Task: estimate the r²SCAN+rVV10+SOC result for Ba2Zn [I4/mmm].
Answer: density of states within about 0.4 eV of the Fermi level 0.909 states/eV per atom

Task: estimate the r²SCAN+SOC result for Sr2Cu6As5 [I4/mmm].
Answer: density of states within about 0.4 eV of the Fermi level 0.278 states/eV per atom

Q: What does r²SCAN+rVV10 give for tetragonal RuV₂ [I4/mmm]?
A: The density of states within about 0.4 eV of the Fermi level is 0.742 states/eV per atom.

Q: What does hybrid DFT (HSE06) give for monoclinic AgMg₅CaSr [Pm]?
A: The density of states within about 0.4 eV of the Fermi level is 0.415 states/eV per atom.

Task: estimate the hybrid DFT (HSE06) result for triclinic tetratitanium heptoxide (Ti₄O₇) [P1̄].
Answer: density of states within about 0.4 eV of the Fermi level 0.070 states/eV per atom, spin polarisation near the Fermi level -56.48 % and largest spin moment on one atom 0.616 μB

Q: What does DFT (r2SCAN) give for orthorhombic iron(II,III) oxide (Fe₃O₄) [Cmcm] (remark: not the ground state)?
A: The density of states within about 0.4 eV of the Fermi level is 0.307 states/eV per atom, the spin polarisation near the Fermi level is -96.01 % and the largest spin moment on one atom is 3.948 μB.
Experimentally, Fe3O4 (Fd-3m) has an ordered moment of 3.82 μB (single crystal, for Fe, 298 K, A (tetrahedral) site, 1.2% Ti, room temperature uncertain).

Q: What does hybrid DFT (HSE06) give for an iodine dopant on a selenium site in tetragonal Sc₅PSe₄ [I4/m] (1 out of 12)?
A: The density of states within about 0.4 eV of the Fermi level is 0.318 states/eV per atom.

Q: What does r²SCAN+SOC give for Sc6AgTe2 [P-62m]?
A: The density of states within about 0.4 eV of the Fermi level is 0.987 states/eV per atom.

Task: estimate the DFT (r2SCAN) result for tetragonal Ni₃Ti₂Mg [P4/mmm].
Answer: density of states within about 0.4 eV of the Fermi level 0.863 states/eV per atom

Q: What does HISS give for Hf substituting for La (next to 8 Ag and 6 La) in La5Ag3 [P4/mmm] (1 in 20)?
A: The density of states within about 0.4 eV of the Fermi level is 0.941 states/eV per atom.

Task: estimate the hybrid DFT (HSE06) result for Lu substituting for V in A15 V3Ge [Pm-3n] (1 in 24).
Answer: density of states within about 0.4 eV of the Fermi level 0.690 states/eV per atom

Task: estimate the r²SCAN+SOC result for a neutral vanadium monovacancy (next to 8 Ru) in orthorhombic Ru₆V₅Si [Cmmm] (36 atoms per supercell).
Answer: density of states within about 0.4 eV of the Fermi level 0.909 states/eV per atom